DFT results

## Ni21Ga2B6 (Fm-3m, no. 225), gap: HSE06
an index that was given by hand results
remark: with an index that was given by hand
mask's difference in best focus between two pitches: 14.2 nm
thickness for an optical density of 3 at 193 nm: 57 nm
contrast of the mask's dense lines: 92.6 %
film's refractive index n at 193 nm: 0.94
film's extinction coefficient k at 193 nm: 2.00

## LaY2Ni (Pnma, no. 62)
r2SCAN results
net magnetic moment: 0.2 μB per atom

## Fe11O12 (P-1, no. 2)
r²SCAN+U results
shear modulus: 68 GPa
Young's modulus: 180 GPa

## Li3CuO2F2 (Cmmm)
r²SCAN+U+rVV10 results
volume: 8 Å³ per atom